First-principles data

TaNbO5 (Pmc21) by HSE06 -> calculated energy gap 3.2 eV
SrKI$_{2}$F (P4/nmm, tetragonal) by optB86b-vdW -> net magnetization 0.0 μB per atom
Co$_{8}$Fe$_{3}$Si$_{5}$ (Pm$\bar{3}$m, cubic) by HSE06 -> calculated energy gap 0.0 eV
Li2HfCl6 (R-3) by HSE06+D3 -> calculated minimum direct energy gap 5.56 eV, calculated fundamental gap including spin–orbit effects 5.33 eV, calculated density 3.47 g/cc, decomposition energy ΔE$_{d}$ (compound minus competing phases) -26 meV atom⁻¹
PaAgO$_{3}$(01$\bar{1}$2) slab (R$\bar{3}$c, rhombohedral) by r²SCAN (remark: may be polar) -> surface energy γ 1.0 J/m2
SnZnRu$_{2}$(11$\bar{2}$0) slab (P6$_{3}$/mmc, hexagonal) by r2SCAN+rVV10 -> workfunction 4.7 eV
Cu5ZnSe4 (P-4), (001) surface by r²SCAN -> workfunction 5.2 eV
GdSb17As6TeS35 (P1) by r2SCAN+rVV10 -> cell volume per atom 24 Å³/atom
ilmenite-type MnMgO$_{3}$ by HSE06 -> calculated minimum direct energy gap 4.31 eV, calculated density 4.41 g/cc, decomposition energy ΔE$_{d}$ (compound minus competing phases) 3 meV atom⁻¹
MgCu$_{2}$GeSe$_{4}$ (Pmn2$_{1}$, orthorhombic) by r²SCAN -> compression modulus 62 GPa
In$_{3}$RhTe (Pnma, orthorhombic) by PBEsol -> cell volume per atom 25 Å³/atom
Mo$_{14}$W (I4/m, tetragonal) by r²SCAN -> compression modulus 276 GPa
NaTiO$_{4}$H$_{3}$(10$\bar{1}$1) slab (R$\bar{3}$, rhombohedral) by r²SCAN -> surface energy γ 0.3 J/m2
VPaO$_{5}$(011) slab (Pbcm, orthorhombic) by PBEsol -> surface energy γ 0.7 J/m2
PdAuRe2N4 (Pmm2) by r²SCAN -> surface energy γ of the lowest-energy face in its most stable termination at the nitrogen-rich limit 1.46 J/m2, electron work function for the energetically most favorable surface orientation and termination in the nitrogen-rich limit 7.44 eV
CuCo$_{4}$Ti$_{3}$ (R$\bar{3}$m, rhombohedral) by r2SCAN, from the Fermi surface -> directionally averaged Drude plasma energy 3.13 eV